Calculated properties

Formula; Case; Theory; Remark; Result
Ni(PF3)2 adsorbed on Al/Ni-terminated NiAl(110); -; rev-vdW-DF2; -; "shortest adsorbate-surface Ni-Ni bond length 2.41 Å; nearest-neighbour Ni_ads–Al_surf distance 2.62 Å; r(Ni–P) within the adsorbate 2.08 Å; longest F-P bond length in the adsorbate 1.59 Å"
monoclinic (P21/c) ZrO2 with Lu on 18.8% of the cation sites and compensating vacancies on 4.69% of the O sites; stress-free, one quasi-random Zr26Lu6O61 cell; PBEsol; the monoclinic phase is strongly distorted; "average clamped static dielectric constant 20.2; smallest principal component of the clamped static dielectric tensor 18.0; intermediate principal low-frequency dielectric constant at constant strain, ionic plus electronic 20.8; highest principal static relative permittivity at constant strain 21.8"
lutetium-doped Al0.67Sc0.33N, rocksalt phase, doping level 8.33% of cation sites; fully relaxed, single Al28Sc16Lu4N48 SQS; r2SCAN; not checked against measurements; lattice parameter a 4.288 Å
Ga-doped rutile TiO2 with 1 Ga replacing Ti and 1 interstitial H per 16 formula units; lowest in energy of the arrangements tried, relaxed to σij = 0, P1 space group, indexed on the ideal rutile cell with a ≤ b; PBEsol; "not checked against measurements; the rutile cell can't hold a distortion that may lower it; undoped rutile TiO2 comes out much too soft; includes local shifts around the defects"; "average polar displacement of Ti along a 0.008 Å; b component of the average Ti polar displacement 0.013 Å; c component of the average Ti polar displacement 0.011 Å"
ethylenediamine adsorbed on hydroxylated α-Al2O3(0001), with 15.3 bridging OH per nm²; molecularly adsorbed at 0.73 per nm²; ωB97M-V//r2SCAN+rVV10; not checked against measurements; ΔE_ads (negative means binding) -0.87 eV
gas-phase reaction RuCpEt(CO)2 + NH3 → RuEt(NH2)(CO)2 + CpH; -; ωB97M-V; "not checked against measurements; the saddle lies below the separated products; the barrier from the reactants' complex may be much higher"; "ΔH‡ (298 K), one step, relative to separated reactants 176.7 kJ mol⁻¹; one-step Gibbs free energy barrier at 298 K and 1 bar relative to the separated reactants 221 kJ mol⁻¹; one-step Gibbs free energy barrier at 500 K and 1 bar relative to the separated reactants 253 kJ mol⁻¹; one-step Gibbs free energy barrier at 700 K and 1 bar relative to the separated reactants 284 kJ mol⁻¹; entropy of activation at 298 K and 1 bar (elementary step, from separated reactants) -150 J/(mol K)"
gas-phase reaction MoOF4 + Si(O)(OSiH3)2 → MoO(OSiF(OSiH3)2)F3; "second reactant: a molecular model of a silanone, which is an Si=O; surface modeled: silica"; ωB97X-D3(BJ); the new group bends back onto the metal, which a surface may not allow; "reaction entropy ΔSr (298 K, 1 bar) -191.2 J/(mol K); zero-point energy correction to the reaction enthalpy 9.7 kJ mol⁻¹"
amorphous In-Ga mixed oxide with a molar In-to-Ga ratio of 3:1; In atom (bonded to 6 O at 2.09 to 2.30 Å), quenched sample no. 2, free of defects; HSE06 on r2SCAN geometries; "such values missed their lab check, which had only other elements; a learned potential made the glass"; ¹¹⁵In NQCC (C_Q) 257 MHz
methylated amorphous SiO2 (a model of SiOCH), with 2.8 Si-CH3 and 1.4 OH per nm²; "reaction O-[C6H15Si]* + Ru(EtCp)2 → O-Ru(EtCp)* + [C6H15Si]EtCp (Ru(EtCp)2 = bis(ethylcyclopentadienyl)ruthenium) at a full inhibitor layer of butyl(dimethylamino)dimethylsilane (bound by SiMe2(nBu)(NMe2) + H* → SiC6H15* + C2H7N; 0.7 per nm²), 1.45 nm² cell, gas at 10 Pa"; transition-state theory on r2SCAN+rVV10; "not checked against measurements; a higher saddle may lie on the way; from a constrained structure, not a true saddle; one patch of a glass that a learned potential made; the slab may have a lower form; with estimated vibrations"; "log10 of the net rate per site in s⁻¹ at 150 °C, for this reaction in the absence of competing ones -39.3; log10 of the net rate per site in s⁻¹ at 250 °C, for this reaction in the absence of competing ones -31.2; log10 of the net rate per site in s⁻¹ at 350 °C, for this reaction in the absence of competing ones -26.1"
clean (001) face of TiSi2 in the C54 structure; C atom (bonded to H, O and 2 C) of intact adsorbed iPrOH, adsorbate coverage of 0.64 per nm²; r2SCAN ΔSCF on r2SCAN+rVV10 geometries; "not checked against measurements; the thin slab distorts; the surface is metastable, as it has a lower form"; "core-level C 1s binding-energy shift (relative to C bonded to H, O and 2 C in gaseous iPrOH, after adding the adsorbate-free surface's work function) -0.91 eV; initial-state part of the C 1s shift (relative to C bonded to H, O and 2 C in gaseous iPrOH, after adding the adsorbate-free surface's work function) 1.30 eV; final-state (screening) part of the C 1s shift (relative to C bonded to H, O and 2 C in gaseous iPrOH, after adding the adsorbate-free surface's work function) -2.21 eV"
the gas-phase dissociative electron attachment e⁻ + SO2(OH) → SO(OH) + O⁻; -; r2SCAN-D4//ωB97X-D3(BJ); not checked against measurements; thermochemical reaction threshold ΔE(0 K) 2.53 eV
gas-phase bond fission of SnCl2I2 yielding SnClI2 + Cl; -; B2GP-PLYP-D3(BJ)//ωB97X-D3(BJ); not checked against measurements; bond dissociation energy at 0 K 3.37 eV